First-principles data

Compound; Space group; Functional; Remark; top zone-centre optical mode [cm-1]
Na3WO4Cl; P4/nmm; r2SCAN; without LO-TO splitting; 945
Mg2GaO2(BO3); Pbam; r2SCAN; without LO-TO splitting; 1377